When a surface Si atom (bonded to 3 Si, and to F of the adsorbate; 2.0 Å below the adsorbate-free surface's top heavy atom) beside reacted F2 (split into CH3F (with CH3 from the slab, with no bond to the surface) and F (on Si)) on CH₃–Si(111) with 100% coverage of the atop sites (adsorption density 0.87 nm⁻²) is calculated with r2SCAN on r2SCAN+rVV10 geometries (remark: other products may be lower), the ground-state Bader charge of Si is 0.58 e and the Bader charge on core-ionised Si, counting the hole's positive charge is -0.36 e.